DFT results

HSE06 run on monoclinic HfO2 (space group P21/c), As on O's site, on the O site with 3 Hf neighbours at a mean 2.08 Å, net spin 0 μB at charge +3 and 1 μB at charge +2, in a metastable form at charge +3 (remark: it has rearranged away from the named sites; one charge is never the lowest (negative U); such energies were too low in their lab check) finished: vertical emission energy if radiative (electron capture at charge +3) = 1.30 eV, vertical photoionization energy (electron release from charge +2) = 4.54 eV
DD-r2SCAN run on diamond cubic Si (space group Fd-3m), interstitial Co, net spin 2 μB at charge +1 and 1 μB at charge 0 (remark: the spin is unsure; such values missed their lab check) finished: vertical emission energy if radiative (electron capture at charge +1) = 0.12 eV, vertical photoionization energy (electron release from charge 0) = 0.32 eV, vertical emission energy if radiative (hole capture at charge 0) = 0.83 eV, vertical photoionization energy (hole release from charge +1) = 1.03 eV